Simulation summary

crystal	symmetry	functional	remark	onset of direct absorption at 1 per μm [eV]	calculated onset above band gap [eV]	onset of direct absorption at 10 per μm [eV]	direct absorption at 589 nm [per μm]	efficiency of an ideal solar cell 0.5 μm thick by direct absorption [%]
C2H6N6O2	Cc	r2SCAN+rVV10 shifted to the HSE06 gap	-	4.13	0.04	4.18	0.00	0.0
Cs2Ga2TeS3	Cm	r2SCAN+rVV10 shifted to the HSE06 gap	-	3.65	0.27	3.86	0.00	0.6
Bi3O4Br	Pnna	r2SCAN shifted to the HSE06 gap	-	3.73	0.15	4.41	0.00	0.5
NaAgSnCl6	P-31c	r2SCAN+rVV10 shifted to the HSE06 gap	-	3.30	0.45	3.48	0.00	2.5
LaTiNbO6	P-31c	r2SCAN shifted to the HSE06 gap	-	5.20	0.15	5.36	0.00	0.0
ZrVO4F	C2/m	r2SCAN shifted to the HSE06 gap	-	4.48	0.30	4.83	0.00	0.0
K2GeSeS2	P-1	r2SCAN+rVV10 shifted to the HSE06 gap	-	3.50	0.24	4.11	0.00	1.6
C2Br2F4	P2_1/c	r2SCAN+rVV10 shifted to the HSE06 gap	-	5.92	0.13	6.07	0.00	0.0
SrCa2ZnSe4	Cmcm	r2SCAN+rVV10 shifted to the HSE06 gap	-	3.01	0.30	3.92	0.00	4.3
BaSr3O4	Cmmm	r2SCAN shifted to the HSE06 gap	-	4.30	0.13	4.99	0.00	0.0
double perovskite Lu2NiMnO6	-	r2SCAN+U shifted to the HSE06 gap	-	3.39	0.24	3.44	0.00	1.6
K2C3O3N3H	Cmcm	r2SCAN shifted to the HSE06 gap	-	5.91	0.02	5.93	0.00	0.0
NaLiGaBr3	P2_1/m	r2SCAN+rVV10 shifted to the HSE06 gap	-	4.10	0.12	4.69	0.00	0.0
C8H12NO5PS2	P2_1/m	r2SCAN+rVV10 shifted to the HSE06 gap	-	5.30	0.03	5.38	0.00	0.0
EuCm3(PO4)4	Cm	r2SCAN shifted to the HSE06 gap	-	2.92	0.02	2.99	0.00	5.1
Ra2Fe(HP2O7)(P2O7)	P1	r2SCAN+U shifted to the HSE06 gap	-	4.09	0.02	4.25	0.00	0.0
Ba2AgAlS4	P2_1/c	r2SCAN+rVV10 shifted to the HSE06 gap	-	3.59	0.57	4.12	0.00	0.9
KZnBe3F9	P-6c2	r2SCAN shifted to the HSE06 gap	-	9.75	0.96	10.48	0.00	0.0
Ca2Br3Cl	P-3m1	r2SCAN+rVV10 shifted to the HSE06 gap	-	6.36	0.42	6.68	0.00	0.0
NH4Fe(HCO2)Cl2	C2/c	r2SCAN+U+rVV10 shifted to the HSE06 gap	-	4.11	0.43	5.69	0.00	0.0
Ba2CaCuSb2F14	C2/c	r2SCAN shifted to the HSE06 gap	-	4.30	0.12	7.20	0.00	0.0
PbZrO3	Cm	r2SCAN shifted to the HSE06 gap	-	3.85	0.20	4.68	0.00	0.2
Na3DyEr2S6	C2/m	r2SCAN shifted to the HSE06 gap	4f levels left out	4.09	0.86	4.15	0.00	0.0
Li3SnSiO4(BO3)	P2_1/m	r2SCAN shifted to the HSE06 gap	-	6.14	0.53	7.06	0.00	0.0